* tetragonal magnesium difluoride, magnesium-site beryllium (Be$_\text{Mg}$), under the most favourable growth conditions for the dopant, Δμ_Be = -8.34 eV and Δμ_Mg = -9.34 eV relative to the elemental phases: r2SCAN with HSE06 band edges + a polaron self-interaction correction (remark: not checked against measurements) defect formation energy at the valence band maximum (q = +1) -0.84 eV
* dysprosium(III) oxide (Dy$_{2}$O$_{3}$) (Ia$\bar{3}$), oxygen-site phosphorus (P$_\text{O}$), μ_P = 0 eV and μ_O = 0 eV, referenced to the elements: r2SCAN with HSE06 band edges (remark: an unsure finite-size correction; the guest's 4f shell is frozen; not checked against measurements) defect formation energy at the valence band maximum (q = +7) -7.76 eV, defect formation energy at the valence band maximum (q = +6) -6.09 eV